- quadruple perovskite YMn3Al4O12: r²SCAN+U highest mode slope 4.3 cm-1/GPa, highest mode Gruneisen parameter 1.42, least Gruneisen parameter of modes from 50 cm-1 0.65, bulk modulus 229 GPa
- YBiO3 in R3c, evaluated at temperature T = 300 K: DFT-r2SCAN frequency below which heat is carried in 100 nm grains (50%) 49 cm-1, frequency below which heat is carried in 100 nm grains (90%) 187 cm-1
- Ba2ZrMoO6 in I4/mmm: DFT-HSE06 electronic permittivity 5.10, refractive index 2.26, birefringence 0.007, reflectance below the gap 0.149, electronic polarisability 19.6 Å³ per formula unit
- BaAuGe3 in I4mm: PBEsol with spin–orbit coupling plasma energy 4.8 eV, root mean square Fermi speed 0.88 ×10⁶ m/s, coupling weighted logarithmic mean phonon energy 13 meV, coupling weighted root mean square phonon energy 16 meV, lambda times mean square phonon energy 89 meV², phonon energy below which half of lambda lies 13 meV